According to r²SCAN+rVV10, the short-circuited Rh(110)/Pca2_1-Hf0.5Zr0.5O2(001)/Rh(110) heterostructure (8 cation planes thick, ordered alloy, fcc Rh strained to fit the film, abrupt single-domain model, polarization counted from cubic fluorite, polarized from bottom to top, with one O moved from the film's outermost layer into the electrode at the bottom interface, one per 79 Å², neutral cell, planes counted from the interface that the polarization points away from) (remark: not checked against measurements; the moved atom left the layer that it was put in) has a mean QTAIM charge of the cations in cation plane 7 of 2.67 e and a mean QTAIM charge of the cations in cation plane 8 of 2.44 e.
At the r²SCAN+rVV10 level, the TiN/o-Hf0.5Zr0.5O2/TiN stack in short circuit ((001)-oriented Pca2_1 film, Ti-terminated (111) electrodes) (8 cation planes thick, ordered alloy, rock-salt TiN strained to fit the film, abrupt single-domain model, polarization counted from cubic fluorite, with Ti in place of all the outermost cations at its top interface, polarized away from the top interface, planes counted from the interface that the polarization points away from) (remark: not checked against measurements; the film became distorted at an interface) shows a mean QTAIM charge of the cations in cation plane 7 of 2.54 e and a mean QTAIM charge of the cations in cation plane 8 of 1.97 e.
According to r²SCAN+rVV10, a shorted capacitor of tetragonal (P4mm) BaTiO3 (001) between Rh-ended RhAl(001) electrodes (17 cation planes thick, ending in TiO2, CsCl-type RhAl strained to fit the film, abrupt single-domain model, planes counted from the interface that the polarization points away from) (remark: not checked against measurements; the electrode is strained by up to 5.7%) has a mean QTAIM charge of the cations in cation plane 7 of 2.30 e, a mean QTAIM charge of the cations in cation plane 8 of 1.56 e, a mean QTAIM charge of the cations in cation plane 9 of 2.29 e, a mean QTAIM charge of the cations in cation plane 10 of 1.56 e, a mean QTAIM charge of the cations in cation plane 11 of 2.29 e and a mean QTAIM charge of the cations in cation plane 12 of 1.56 e.
At the r²SCAN+rVV10 level, a capacitor at V = 0 (film: wurtzite Al0.67Sc0.33N (0001), both electrodes: ZrN (111) with Zr termination) (8 cation monolayers, alloy ordered with zigzag chains of the minor cation, misfit taken up by straining the rocksalt ZrN, atomically abrupt interfaces, no domain walls, numbering starts at the interface with negative polarization charge) (remark: not checked against measurements) shows a mean QTAIM charge of the cations in cation plane 7 of 2.22 e and a mean QTAIM charge of the cations in cation plane 8 of 1.46 e.
According to r²SCAN+rVV10, a short-circuited Al(001)/BaTiO3(001)/Al(001) capacitor with a tetragonal P4mm film (16 cation planes thick, ending in TiO2 below and BaO above, fcc Al strained to fit the film, abrupt single-domain model, polarized away from the top interface, planes counted from the interface that the polarization points away from) (remark: not checked against measurements; an electrode reconstructed) has a mean QTAIM charge of the cations in cation plane 7 of 1.56 e, a mean QTAIM charge of the cations in cation plane 8 of 2.28 e, a mean QTAIM charge of the cations in cation plane 9 of 1.56 e, a mean QTAIM charge of the cations in cation plane 10 of 2.28 e, a mean QTAIM charge of the cations in cation plane 11 of 1.56 e and a mean QTAIM charge of the cations in cation plane 12 of 2.27 e.
At the r²SCAN+rVV10 level, a wurtzite Al0.67Sc0.33N(0001) thin-film capacitor with its top and bottom Pt(111) electrodes shorted together (8 cation planes thick, ordered alloy with zigzag chains of the rarer cation, fcc Pt strained to fit the film, abrupt single-domain model, with Si in place of all the outermost cations at its top interface, polarized away from the top interface, planes counted from the interface that the polarization points away from) (remark: not checked against measurements) shows a mean QTAIM charge of the cations in cation plane 7 of 2.23 e and a mean QTAIM charge of the cations in cation plane 8 of 2.18 e.
At the r²SCAN+rVV10 level, a short-circuited Pt(001)/PbTiO3(001)/Pt(001) capacitor with a tetragonal P4mm film (17 cation planes thick, ending in TiO2, at -1% biaxial strain, fcc Pt strained to fit the film, abrupt single-domain model, planes counted from the interface that the polarization points away from) (remark: not checked against measurements) shows a mean QTAIM charge of the cations in cation plane 7 of 2.28 e, a mean QTAIM charge of the cations in cation plane 8 of 1.43 e, a mean QTAIM charge of the cations in cation plane 9 of 2.28 e, a mean QTAIM charge of the cations in cation plane 10 of 1.43 e, a mean QTAIM charge of the cations in cation plane 11 of 2.28 e and a mean QTAIM charge of the cations in cation plane 12 of 1.43 e.
At the r²SCAN+rVV10 level, a shorted capacitor of tetragonal (P4mm) PbZr0.5Ti0.5O3 (001) between Pt(001) electrodes (17 cation planes thick, ending in PbO, ordered alloy, fcc Pt strained to fit the film, abrupt single-domain model, planes counted from the interface that the polarization points away from) (remark: not checked against measurements) shows a mean QTAIM charge of the cations in cation plane 7 of 1.40 e, a mean QTAIM charge of the cations in cation plane 8 of 2.46 e, a mean QTAIM charge of the cations in cation plane 9 of 1.40 e, a mean QTAIM charge of the cations in cation plane 10 of 2.46 e, a mean QTAIM charge of the cations in cation plane 11 of 1.40 e and a mean QTAIM charge of the cations in cation plane 12 of 2.46 e.
At the r²SCAN+rVV10 level, a capacitor at V = 0 (film: wurtzite Al0.75Y0.25N (0001), both electrodes: TaN (111) with N termination) (8 cation monolayers, alloy ordered with zigzag chains of the minor cation, misfit taken up by straining the rocksalt TaN, atomically abrupt interfaces, no domain walls, numbering starts at the interface with negative polarization charge) (remark: not checked against measurements; the electrode is strained by up to 7.8%; an electrode reconstructed) shows a mean QTAIM charge of the cations in cation plane 7 of 2.28 e and a mean QTAIM charge of the cations in cation plane 8 of 2.28 e.
At the r²SCAN+rVV10 level, the short-circuited Re(0001)/Pca2_1-HfO2(001)/Re(0001) heterostructure (8 cation planes thick, hcp Re strained to fit the film, abrupt single-domain model, polarization counted from cubic fluorite, planes counted from the interface that the polarization points away from) (remark: not checked against measurements; the electrode is strained by up to 5.3%) shows a mean QTAIM charge of the cations in cation plane 7 of 2.65 e and a mean QTAIM charge of the cations in cation plane 8 of 2.35 e.
At the r²SCAN+rVV10 level, the short-circuited Mo(110)/Pca2_1-Hf0.5Zr0.5O2(001)/Mo(110) heterostructure (8 cation planes thick, ordered alloy, bcc Mo strained to fit the film, abrupt single-domain model, polarization counted from cubic fluorite, with 1/2 N added for each outermost cation at its top interface, polarized away from the top interface, planes counted from the interface that the polarization points away from) (remark: not checked against measurements) shows a mean QTAIM charge of the cations in cation plane 7 of 2.66 e and a mean QTAIM charge of the cations in cation plane 8 of 2.27 e.
At the r²SCAN+rVV10 level, a PbTiO3(001) thin-film capacitor (polar tetragonal P4mm phase) with TiN(001) electrodes at zero bias (short circuit) (16 cation planes thick, ending in TiO2 below and PbO above, rock-salt TiN strained to fit the film, abrupt single-domain model, polarized away from the top interface, planes counted from the interface that the polarization points away from) (remark: not checked against measurements; the electrode is strained by up to 8.1%) shows a mean QTAIM charge of the cations in cation plane 7 of 1.42 e, a mean QTAIM charge of the cations in cation plane 8 of 2.28 e, a mean QTAIM charge of the cations in cation plane 9 of 1.43 e, a mean QTAIM charge of the cations in cation plane 10 of 2.28 e, a mean QTAIM charge of the cations in cation plane 11 of 1.43 e and a mean QTAIM charge of the cations in cation plane 12 of 2.27 e.
According to r²SCAN+rVV10, a wurtzite Al0.67Sc0.33N(0001) thin-film capacitor with its top and bottom Ta(111) electrodes shorted together (8 cation planes thick, ordered alloy with zigzag chains of the rarer cation, bcc Ta strained to fit the film, single domain, planes counted from the interface that the polarization points away from) (remark: not checked against measurements; the electrode is strained by up to 5.3%; an electrode reconstructed; an interface reacted) has a mean QTAIM charge of the cations in cation plane 7 of 2.21 e and a mean QTAIM charge of the cations in cation plane 8 of 1.72 e.
At the r²SCAN+rVV10 level, a short-circuited SrNbO3(001)/wurtzite AlN(0001)/SrNbO3(001) capacitor with NbO2-terminated electrodes (8 cation planes thick, cubic perovskite SrNbO3 strained to fit the film, abrupt single-domain model, planes counted from the interface that the polarization points away from) (remark: not checked against measurements; the electrode is strained by up to 5.7%; an electrode reconstructed) shows a mean QTAIM charge of the cations in cation plane 7 of 2.39 e and a mean QTAIM charge of the cations in cation plane 8 of 2.32 e.
According to r²SCAN+rVV10, the short-circuited Nb(110)/Pca2_1-Hf0.5Zr0.5O2(001)/Nb(110) heterostructure (8 cation planes thick, ordered alloy, bcc Nb strained to fit the film, abrupt single-domain model, polarization counted from cubic fluorite, planes counted from the interface that the polarization points away from) (remark: not checked against measurements) has a mean QTAIM charge of the cations in cation plane 7 of 2.66 e and a mean QTAIM charge of the cations in cation plane 8 of 2.16 e.
According to r²SCAN+rVV10, a capacitor at V = 0 (film: wurtzite Al0.75Y0.25N (0001), both electrodes: NbN (111) with Nb termination) (8 cation monolayers, alloy ordered with zigzag chains of the minor cation, misfit taken up by straining the rocksalt NbN, atomically abrupt interfaces, no domain walls, numbering starts at the interface with negative polarization charge) (remark: not checked against measurements; the electrode is strained by up to 7.4%; an electrode reconstructed) has a mean QTAIM charge of the cations in cation plane 7 of 2.28 e and a mean QTAIM charge of the cations in cation plane 8 of 1.87 e.
According to r²SCAN+rVV10, a shorted capacitor of polar (Pca21) Hf0.5Zr0.5O2 (001) between Ru(0001) electrodes (8 cation planes thick, ordered alloy, hcp Ru strained to fit the film, abrupt single-domain model, polarization counted from cubic fluorite, planes counted from the interface that the polarization points away from) (remark: not checked against measurements; the electrode is strained by up to 5.9%) has a mean QTAIM charge of the cations in cation plane 7 of 2.67 e and a mean QTAIM charge of the cations in cation plane 8 of 2.42 e.
At the r²SCAN+rVV10 level, a shorted capacitor of wurtzite Al0.75Sc0.25N (0001) between N-ended ZrN(111) electrodes (8 cation planes thick, ordered alloy with zigzag chains of the rarer cation, rock-salt ZrN strained to fit the film, single domain, planes counted from the interface that the polarization points away from) (remark: not checked against measurements; an electrode reconstructed; an interface reacted) shows a mean QTAIM charge of the cations in cation plane 7 of 2.26 e and a mean QTAIM charge of the cations in cation plane 8 of 2.27 e.
According to r²SCAN+rVV10, a short-circuited TiB2(0001)/AlN(0001)/TiB2(0001) capacitor with a wurtzite film and B-terminated electrodes (8 cation layers thick, AlB2-type TiB2 strained to match the film, single domain with abrupt interfaces, layers numbered along the polarization direction) (remark: not checked against measurements) has a mean QTAIM charge of the cations in cation plane 7 of 2.40 e and a mean QTAIM charge of the cations in cation plane 8 of 2.35 e.
At the r²SCAN+rVV10 level, a shorted capacitor of wurtzite GaN (0001) between Ta-ended TaC(111) electrodes (8 cation planes thick, rock-salt TaC strained to fit the film, single domain, planes counted from the interface that the polarization points away from) (remark: not checked against measurements; an interface reacted) shows a mean QTAIM charge of the cations in cation plane 7 of 1.35 e and a mean QTAIM charge of the cations in cation plane 8 of 0.27 e.
According to r²SCAN+rVV10, a capacitor at V = 0 (film: wurtzite AlN (0001), both electrodes: NbN (111) with Nb termination) (NaCl-type NbN strained onto a film of 8 cation planes, sharp-interface monodomain model, first plane at the tail of the polarization vector) (remark: not checked against measurements; an electrode reconstructed) has a mean QTAIM charge of the cations in cation plane 7 of 2.40 e and a mean QTAIM charge of the cations in cation plane 8 of 1.69 e.
At the r²SCAN+rVV10 level, a short-circuited SrRuO3(001)/wurtzite AlN(0001)/SrRuO3(001) capacitor with RuO2-terminated electrodes (8 cation planes thick, cubic perovskite SrRuO3 strained to fit the film, single domain, planes counted from the interface that the polarization points away from) (remark: not checked against measurements; an electrode reconstructed; an interface reacted) shows a mean QTAIM charge of the cations in cation plane 7 of 2.40 e and a mean QTAIM charge of the cations in cation plane 8 of 2.41 e.